Crystal; Symmetry; Case; Method; Result
orthorhombic Au3Pb; Pmmn, No. 59; -; DFT-PBE; DOS near EF (about ±0.2 eV) 0.297 states/eV per atom
tetragonal CsInNb2O7; P4/mmm, No. 123; -; DFT-PBEsol; "D_calc 5.461 g cm⁻³; average nearest-neighbor distance ⟨dNN⟩ 2.091 Å; a 3.842 Å; c 11.24 Å; average distance from the In site to its 12 nearest neighbors 2.640 Å"
rhombohedral NiS; -; biaxially strained by -2% in the (0001) plane; DFT-PBEsol; "DOS near EF (about ±0.2 eV) 0.445 states/eV per atom; strain energy 9.336 meV/atom; mean biaxial stress (tension positive) -5.651 GPa"
PdNi2; P63/mmc; -; PET-OMat-S (machine-learned potential); "elastic stiffness c11 198.6 GPa; elastic stiffness c12 260.5 GPa; elastic stiffness c13 74.80 GPa; elastic stiffness c33 356.0 GPa; elastic stiffness c44 11.93 GPa"